Formula  Space group  System  Functional  Electron affinity (EA) [eV]
Sr2Cu3O5  #71  (001) slab, Cu-terminated, with O beneath, from the bulk band edges  hybrid DFT (HSE06)  3.4
Zn2InPN4  #31  (010) slab, Zn2N2-terminated, with N beneath, from the bulk band edges  DFT (r2SCAN)  3.6